Computed values

HSE06 gives interstitial As diffusion in garnet Y₃Al₅O₁₂ (Ia-3d) (charge state -1) (remark: In r2SCAN a form with the displaced host atom further from the guest, or the host further rearranged, lies up to 0.4 eV below the lowest compact form; The lowest form's or the saddle's largest moves, in the smaller cell and then in HSE06, add up to over 0.8 Å, so HSE06's value is less sure) a ΔEm for 3D migration of 0.95 eV.
r2SCAN predicts that La migration by the interstitial mechanism in InP (F-43m) (zinc-blende, charge +3) has a ΔEm for 3D migration of 0.85 eV.
CCSD(T) embedded in RPA+ predicts that interstitial Ti diffusion in elemental silicon (charge state 0, unpaired electrons: 2) (remark: The program warned of gap_may_close; The program warned of embedding_orbital_count_uncertain and gap_may_close) has a ΔEm for three-dimensional migration of 2.05 eV.
r2SCAN on a learned potential's paths predicts that Cu diffusion via vacancies in tetragonal Cu₂InGaS₄ (I-4) (ion charge: 1, path: the easiest) has a diffusion barrier of 1.09 eV.
HSE06 predicts that Ni migration by the interstitial mechanism in ZrO2 (P21/c) (monoclinic, charge +2) (remark: At the highest saddle the closed shell isn't the lowest electronic state; If the spin changes on the way, to 2 unpaired electrons, the barrier in r2SCAN could be as low as 3.06 eV; If the spin changes on the way, to 2 unpaired electrons, the barrier in HSE06 could be as low as 2.79 eV) has a migration energy for two-dimensional diffusion in the (1 0 0) plane of 3.63 eV.
r2SCAN gives interstitial Cl diffusion in ordered zinc-blende In₀.₅Ga₀.₅As (P-4m2) (charge state -1) (remark: The lowest form's or the saddle's largest moves, in the smaller cell and then in HSE06, add up to over 0.8 Å, so HSE06's value is less sure) a migration energy for two-dimensional diffusion in the (0 0 1) plane of 0.49 eV and an upper bound to the energy barrier for migration in three dimensions of 0.96 eV.
HSE06 predicts that interstitial P diffusion in bixbyite scandium sesquioxide (Ia-3) (charge state +5) (remark: r2SCAN's barrier changed by -0.66 eV from the smaller supercell to the larger, so it may not be converged in the cell's size) has a ΔEm for 3D migration of 2.33 eV.
RPA+ on r2SCAN's orbitals gives interstitial Hf diffusion in gallium mononitride (charge state +4) (remark: In r2SCAN a form with the displaced host atom further from the guest, or the host further rearranged, lies up to 0.2 eV below the lowest compact form; this method missed its lab check) a barrier height for (0 0 1) in-plane migration of 1.77 eV.
HSE06 predicts that interstitial K diffusion in zinc-blende boron monoarsenide (charge state +1) (remark: this method missed its lab check) has a ΔEm for three-dimensional migration of 1.36 eV.
r2SCAN+rVV10 on a learned potential's paths gives interstitial Al diffusion in tetragonal ordered AlSb₀.₅As₀.₅ (P-4m2) (ion charge: 3, path: the easiest) a diffusion barrier of 0.62 eV.
r2SCAN gives B migration by the vacancy mechanism in SiC (F-43m) (3C, on C's site, paired with a vacancy of C, charge +1) a ΔEm for 3D migration of 5.63 eV and a highest transition-state energy among solute hops of 4.07 eV.
RPA+ on HSE06's orbitals gives Cr migration by the interstitial mechanism in C (diamond-cubic, charge 0) (remark: At the highest saddle the closed shell isn't the lowest electronic state; In earlier runs, with structures that HSE06 relaxed itself, its barrier was 2.75 eV, so r2SCAN's may not suit this or the later methods) a ΔEm for three-dimensional migration of 3.09 eV.
HSE06 on a learned potential's paths gives interstitial Cl diffusion in monoclinic Tb₅O₄(SeO₃)₂Cl₃ (C2/m) (ion charge: -1, path: the easiest) a diffusion barrier of 0.70 eV.
r2SCAN gives diffusion of the Ge(La)-V(La) complex in hexagonal lanthanum sesquioxide (charge state -2) (remark: The lowest form's or the saddle's largest moves, in the smaller cell and then in HSE06, add up to over 0.8 Å, so HSE06's value is less sure; this method missed its lab check) a barrier height for (0 0 1) in-plane migration of 2.04 eV.
r2SCAN predicts that interstitial K diffusion in corundum aluminum(III) oxide (R-3c) (charge state +1) has a migration energy for two-dimensional diffusion in the (0 0 1) plane of 2.80 eV and an upper bound to the energy barrier for migration in three dimensions of 2.86 eV.
RPA+ on r2SCAN's orbitals gives interstitial Sn diffusion in monoclinic hafnium(IV) oxide (charge state +4) (remark: this method missed its lab check) a barrier height for (-1 0 2) in-plane migration of 2.65 eV.